Computed values

| compound | symmetry | case | theory | magnetic moment [μB/atom] |
|---|---|---|---|---|
| FeCoPd4Ni5 | No. 8 | ε_biax = -3% in the (001) plane | DFT-PBEsol | 0.83 |